First-principles data

LaSc2AlO6 (R32) by DFT (PBE) -> hole mass (harmonic mean over directions) 1.465 m_e